{"compound": "Sc2Ti2B5C", "space_group": "P-3m1", "method": "DFT-PBEsol", "atomic volume [Å3/atom]": 10.1}